{"formula": "vapor-phase elimination of atomic Cl from RuOCl₄ to give RuOCl₃", "xc": "r2SCAN-D4//ωB97X-D3(BJ)", "remark": "not checked against measurements", "bond dissociation energy at 0 K [eV]": 1.74}
{"formula": "the gas-phase dissociation Ir(MeCp)(cod) → Ir(cod) + MeCp", "case": "cod: 1,5-cyclooctadiene", "xc": "ωB97M-V//ωB97X-D3(BJ)", "remark": "not checked against measurements", "bond dissociation energy at 0 K [eV]": 5.06}
{"formula": "vapor-phase elimination of atomic O from MoOBr₂ to give MoBr₂", "xc": "ωB97M-V//ωB97X-D3(BJ)", "remark": "not checked against measurements", "bond dissociation energy at 0 K [eV]": 6.50}
{"formula": "CHF₂ + CF₂ dissociation channel of the isolated CHF₂CF₂ molecule", "case": "parent molecule: 1,1,2,2-tetrafluoroethyl radical", "xc": "B2GP-PLYP-D3(BJ)//ωB97X-D3(BJ)", "remark": "not checked against measurements", "bond dissociation energy at 0 K [eV]": 2.34}
{"formula": "vapor-phase elimination of atomic Cl from TaF₄Cl to give TaF₄", "xc": "r2SCAN-D4//ωB97X-D3(BJ)", "remark": "not checked against measurements", "bond dissociation energy at 0 K [eV]": 4.39}
{"formula": "the gas-phase dissociation AlF3(PMe3) → AlF2(PMe3) + F", "xc": "ωB97M-V//ωB97X-D3(BJ)", "remark": "not checked against measurements", "bond dissociation energy at 0 K [eV]": 7.14}
{"formula": "vapor-phase elimination of atomic O from TeO₂F to give TeOF", "xc": "ωB97M-V//ωB97X-D3(BJ)", "remark": "not checked against measurements", "bond dissociation energy at 0 K [eV]": 2.46}
{"formula": "the gas-phase dissociation MoF5(OH) → MoF4(OH) + F", "xc": "CCSD(T)//ωB97X-D3(BJ)", "remark": "not checked against measurements; some of this molecule's thresholds have a large triples correction", "bond dissociation energy at 0 K [eV]": 3.47}